When the reaction [C6H6N]* + GaMe3 → Me* + [C6H6N]GaMe2 (GaMe3 = trimethylgallium) at a full inhibitor layer of aniline (bound by aniline + OH* → C6H6N* + H2O; 4.5 per nm²) on amorphous Al2O3 surface with an OH density of 7.2 nm⁻² (1.11 nm² cell) is calculated with r2SCAN+rVV10 (remark: not checked against measurements; from a constrained structure, not a true saddle; one patch of a glass that a learned potential made; the slab has a lower form), the transition-state energy relative to the separated reactants is 2.04 eV and the ΔE‡ (from the adsorbed state) is 2.46 eV. We ran r2SCAN+rVV10 on the reaction [CHO2]* + HfCp(NMe2)3 → NMe2* + [CHO2]Hf(C5H5)(NMe2)2* (HfCp(NMe2)3 = (cyclopentadienyl)tris(dimethylamido)hafnium) at a full inhibitor layer of HCOOH (bound by HCOOH → CHO2* + ½ H2; 7.6 per nm²) on Ru(0001) (clean surface) (1.57 nm² cell) (remark: not checked against measurements; a surface atom is drawn up, over an unknown barrier; from a constrained structure, not a true saddle) and found that its transition-state energy relative to the separated reactants is 3.32 eV and its ΔE‡ (from the adsorbed state) is 4.44 eV. We ran HSE06-D3(BJ)//r2SCAN+rVV10 on the reaction O-[C6H15Si]* + Hf(NMe2)4 → O-Hf(NMe2)3* + [C6H15Si]NMe2 (Hf(NMe2)4 = tetrakis(dimethylamido)hafnium) at a full inhibitor layer of butyl(dimethylamino)dimethylsilane (bound by SiMe2(nBu)(NMe2) + H* → SiC6H15* + C2H7N; 2.1 per nm²), less one molecule per cell, on amorphous SiO2 surface with an OH density of 4.1 nm⁻² (1.45 nm² cell) (remark: not checked against measurements; an unconfirmed saddle; one patch of a glass that a learned potential made; the slab has a lower form) and found that its transition-state energy relative to the separated reactants is 0.95 eV and its ΔE‡ (from the adsorbed state) is 2.15 eV. We ran r2SCAN+rVV10 on the reaction Ru(EtCp)* + H2 → RuH* + EtCpH on amorphous HfO2 with 6.7 OH per nm², carrying the product of O-H* + Ru(EtCp)2 → O-Ru(EtCp)* + EtCpH (1.19 nm² cell) (remark: not checked against measurements; from a constrained structure, not a true saddle; one patch of a glass that a learned potential made) and found that its transition-state energy relative to the separated reactants is 0.94 eV. We ran r2SCAN+rVV10 on the reaction [C4H10N]* + Hf(NMe2)4 → NMe2* + [C4H10N]Hf(NMe2)3 (Hf(NMe2)4 = tetrakis(dimethylamido)hafnium) at a full inhibitor layer of butylamine (bound by BuNH2 → C4H10N* + ½ H2; 6.1 per nm²) on bare W(110) (1.48 nm² cell) (remark: not checked against measurements; an inhibitor lifts off the surface, over an unknown barrier; from a constrained structure, not a true saddle) and found that its transition-state energy relative to the separated reactants is 6.95 eV and its ΔE‡ (from the adsorbed state) is 7.55 eV. We ran RPBE//r2SCAN+rVV10 on the reaction Cl(g) + H* → HCl(g) (abstraction by a radical) at a surface Si atom at a step's edge on H/Si(001)-(2×1) with unrebonded SB-type steps (4.73 nm² cell) (remark: r2SCAN+rVV10 missed its lab check on barriers; a barrierless path may exist; other bonds change too) and found that its transition-state energy relative to the separated reactants is -0.56 eV and its reverse activation energy from the adsorbed products is 0.58 eV. When the reaction MoOF4 → MoOF3* + F* at a full inhibitor layer of bis(dimethylamino)dimethylsilane (bound by SiMe2(NMe2)2 → SiC4H12N* + C2H6N*; 1.1 per nm²) on clean TiN(100) (1.78 nm² cell) is calculated with rev-vdW-DF2//r2SCAN+rVV10 (remark: not checked against measurements; its electronic state is in doubt), the transition-state energy relative to the separated reactants is -2.93 eV, the ΔE‡ (from the adsorbed state) is 1.24 eV, the change in transition-state energy due to the inhibitor (inhibited − uninhibited, most favorable site on each) is 0.31 eV and the energy change of reaction from isolated reactants to adsorbed products is -3.88 eV. When the reaction Si-H* + Mo(NMe2)4 → Si-NMe2* + MoH(NMe2)3 (Mo(NMe2)4 = tetrakis(dimethylamido)molybdenum) on Si(100)-(2×1), with one H on each dimer atom (1.18 nm² cell) is calculated with HSE06-D3(BJ)//r2SCAN+rVV10 (remark: r2SCAN+rVV10 missed its lab check on barriers; from a constrained structure, not a true saddle), the transition-state energy relative to the separated reactants is 0.38 eV.